Crystal	Space group	Theory	Effective mass of electrons [m₀]
TlScGeCl₆	P312	r2SCAN+rVV10	9.40
KNaCdSnS₄	I-4	r2SCAN+rVV10	0.32
In₂V₃Cl₈	C2/m	r2SCAN+U+rVV10	2.50
NaUTiO₅	C2/c	r2SCAN+U	3.90
CsAlCr₂O₈	C2/m	r2SCAN	5.10
RbCd(CO₃)F	P-6c2	r2SCAN	0.57
CsNF₆	R-3m	r2SCAN	2.00
Pt₂SnO₆	C2/m	r2SCAN+rVV10	1.10